According to DFT (PBEsol), ordered Hg0.5Zn0.5S0.5Te0.5 (I212121) (uniaxial [001] strain of -0.75%) has a V/N of 26 A^3/atom.
According to B1WC, LiVCoAl (F-43m) (-1.2% biaxial strain parallel to (001)) has a computed Eg of 0.9 eV.
At the PET-MAD-S 1.6 (machine-learned potential) level, HfTa3Ga4Sb4 (I4mm) shows an elastic modulus C44 of 84.95 GPa, a νH of 0.206, a polycrystalline P-wave velocity of 4.451 km/s, a vt (polycrystal) of 2.707 km/s and a ΘD (elastic) of 329.9 K.
According to vdW-DF3-opt1, ScBiOS2 (Ima2) has a V/N of 19 A^3/atom.
According to DFT (PBEsol), BaReF6 (R-3) has a minimum optical phonon frequency ω_min at the Γ point (imaginary modes negative) of 20.36 1/cm.
According to PET-OMat-S (machine-learned potential), Fe2MnPd (Cmmm) (remark: not the ground state) has a minimum optical phonon frequency ω_min at the Γ point (imaginary modes negative) of 90.73 1/cm.
According to r2SCAN meta-GGA, CoGeSTe (Cm) (remark: without LO-TO splitting) has a highest optical phonon frequency at Γ of 349 1/cm.
At the DFT (PBEsol) level, BaIrSiO6 (P312) (+2% uniaxial strain along [11-20]) (remark: doubtful) shows a V/N of 14 A^3/atom.